With mBEEF, we obtain for Co9AgCu2 in P-1 a net magnetic moment μ of 1.4 μB/atom.
Calculations on intermetallic Mn₃Ir₄Ga in Pmmm (-1.6% (001) biaxial strain) with DFT-HSE06 yield a net magnetic moment μ of 1.4 μB/atom.
With DFT-r2SCAN, we obtain for U3O8 in P-62m a net magnetic moment μ of 0.2 μB/atom.
Calculations on intermetallic Ru₄IrCo in P3m1 with BEEF-vdW yield a net magnetic moment μ of 0.2 μB/atom.